Calculated properties

1. HfPd9Bi2 (space group P4/mmm), neutral Hf interstitial, 24-atom cell: HSE06 density of states within about 0.4 eV of the Fermi level 0.373 states/eV per atom
2. ordered Cd0.4Hg0.4Zn0.2S (space group I-4m2, tetragonal), arsenic replacing sulfur (next to 2 Hg and 2 Zn), 20% As-doped: PBEsol computed gap between filled and empty levels 0.000 eV
3. ordered In0.5Ga0.5S0.5Se0.5 (space group R3m, rhombohedral), cobalt replacing indium (next to 1 Ga and 3 S), 12.5% Co-doped: rVV10 net spin moment of the cell 2 μB, largest spin moment on one atom 1.740 μB
4. Ag5Cu4 (space group Fmmm, orthorhombic): PET-MAD-S 1.6 (machine-learned potential) bulk modulus 101 GPa
5. Pt2CuAl (space group P4/mmm, tetragonal), germanium replacing copper, substituted fraction x = 1/8: r²SCAN+D3(BJ)-ATM substitution energy 0.54 eV
6. CuNiO2 (space group I4_122, tetragonal): rev-vdW-DF2 (remark: doubtful: it includes the strain energy of another functional's geometry) energy of mixing from CuO and NiO in the P42/mmc structure 5.864 meV/atom
7. ZnInGeN3 (space group P2_1, monoclinic), aluminum replacing germanium, substituted fraction x = 1/6: LDA computed widest gap near the Fermi level 1.059 eV, computed gap between filled and empty levels 0.000 eV
8. CaLa2As2 (space group P4/mbm, tetragonal): PBEsol lowest optical phonon at the zone centre (negative if imaginary) 73.40 cm⁻¹
9. AgZnCdGaTe4 (space group Pm, monoclinic): PET-MAD-S 1.6 (machine-learned potential) transverse speed of sound in a polycrystal 1.590 km/s, elastic Debye temperature 168.4 K
10. (100) K2MgSnTe4 surface (space group I-42m, tetragonal), film thickness 8.6 Å: HSE06 electron affinity 3.77 eV
11. Sn2PtS2Se4 (space group Cm, monoclinic): GLLB-SC mean electron mass 0.38 electron masses
12. GaNbO4 (space group I41md), neutral Ga vacancy, 36-atom cell: optPBE-vdW net spin moment of the cell 2.982 μB, largest spin moment on one atom 0.580 μB
13. HfNb2Mo3 (space group P4/mmm, tetragonal), manganese replacing niobium, substituted fraction x = 1/8: r2SCAN substitution energy 1.10 eV
14. MgZrSb, (001)-oriented film, ≈7-Å-thick layer with the outermost Mg substituted by Lu, indices in the ordered crystal's lattice basis: r2SCAN work function 2.74 eV
15. ZrMn6AlInSn4 (space group P-6m2, hexagonal): r2SCAN density 7.142 g/cm³, mean distance to the nearest neighbour 2.766 Å, lattice constant a 5.540 Å, lattice constant c 9.074 Å, mean distance from Sn to its 6 nearest neighbours 2.845 Å, mean distance from In to its 6 nearest neighbours 2.846 Å
16. Nb6WPd (space group I4/mmm), (100) surface, 4.6 Å film: MACE-MPA-0 (machine-learned potential) surface energy 2.04 J/m²